[optB88-vdW//rev-vdW-DF2] AlCl3(ad) → AlCl2(ad) + Cl(ad) on Al/Ir-terminated IrAl(110) precovered with 3.9 × 10¹⁴ Al atoms/cm², supercell area of 1.02 nm² (remark: the same calculation in rev-vdW-DF2 missed its lab check on clean surfaces' barriers; it may split as it lands): activation barrier from the adsorbed reactant = 0.70 eV
[HSE06+D3(BJ)//r²SCAN+rVV10] a 6-atom Mn cluster on monolayer MoTe2, lowest form found, unreacted with the surface (remark: the same calculation in r2SCAN+rVV10 missed its lab check; rests on an intact structure that is metastable against reacting with the surface): binding energy per atom against free atoms (positive if bound) = 1.55 eV, energy to split into adsorbed clusters of 4 and 2 atoms = 0.87 eV
[r2SCAN] trigonal Ni2Al3 in No. 164, cadmium on the aluminum site (Cd_Al), most stable of the symmetry-inequivalent sites (remark: not checked against measurements): solution energy (against bulk Cd and bulk Al) = 1.56 eV
[LDA] 1L In2S2Se (α-In2Se3 prototype, bottom→top S-In-S-In-Se), geometry optimized from a polar guess, CN 4 metal at the bottom and CN 6 metal at the top (remark: not checked against measurements; another form is lower than the polar one): valence band maximum relative to the vacuum above = -6.389 eV, conduction band minimum relative to the vacuum above = -5.937 eV